Task: estimate the r2SCAN result for the (100) surface of Zr2Sb (space group I4/mmm) (6.1 Å film).
Answer: work function φ 3.56 eV

Q: What does TM give for SrCa2Au (space group Pnma) (remark: doubtful: it includes the strain energy of another functional's geometry)?
A: The formation energy from the elements is -0.34 eV/atom.

Task: estimate the WC result for NaLi2CrO4(1 0 0) surface (space group I-42m) (12.5 Å film).
Answer: density of electronic states g(E) within roughly 0.2 eV on either side of the Fermi level 0.428 states/eV per atom, degree of spin polarisation around E_F 100 % and maximum local spin moment 1.001 μ_B

Q: What does r2SCAN give for a neutral In-on-Al antisite in ScIn2AlO6 (space group R3) (40-atom cell, from the pure elements)?
A: The formation energy E_f is 4.10 eV.

Q: What does M11 give for CrMnSb2O8 (space group Cmmm) (remark: not the ground state)?
A: The calculated width of the largest electronic gap close to E_F is 8.232 eV, the calculated E_LUMO − E_HOMO is 8.232 eV and the maximum local spin moment is 4.128 μ_B.

Q: What does SCAN+rVV10 give for LuS2 (space group C2/m)?
A: The electron band mass is 0.41 m_e.

Q: What does r2SCAN give for LiSr4Ta3O12 (space group Im-3m)?
A: The mean atomic volume is 13.0 Å³/atom.

Q: What does PBEsol give for HfWN2 (space group P-6)?
A: The mean atomic volume is 11.3 Å³/atom.

Q: What does PET-MAD-S 1.6 (machine-learned potential) give for Ga2Se2Te (space group I41md)?
A: The bulk modulus B_0 is 26 GPa.

Task: estimate the r²SCAN+D3(BJ)+SOC result for a neutral Al self-interstitial (Al_i) in AgAl7 (space group P4/mmm) (32-atom cell).
Answer: density of electronic states g(E) within roughly 0.4 eV on either side of the Fermi level 0.329 states/eV per atom

Q: What does PET-OMat-S (machine-learned potential) give for the (110) surface of MgTbNi (space group Cmcm) (10.4 Å film)?
A: The E_surf is 1.09 J/m^2.

Q: What does r2SCAN give for Th2Al2C3 (space group Pnnm)?
A: The lattice parameter a is 5.434 Å, the cell length b is 11.59 Å and the length of lattice vector c is 3.511 Å.